crystal & case & method & remark & F 1s binding energy (referenced to the Fermi level, calibrated to one measured line) [eV] \\
\hline
bare TiN(100) & F atom (bonded to Ti of the surface; one of 2 alike) of reacted F2 (split into 2 × F (on Ti)), coverage 0.86 per nm² & PBEsol ΔSCF on r2SCAN+rVV10 geometries & its lab check passed, but had no case like this; other products may be lower & 683.84 \\
clean RuAl(110) & F atom (bonded to Al of the surface) of reacted XeF2 (split into Xe (on Ru), F (on Al) and F (on Al and Ru)), coverage 1.00 per nm² & RPBE ΔSCF on r2SCAN+rVV10 geometries & its lab check passed, but had no case like this; other products may be lower & 684.03 \\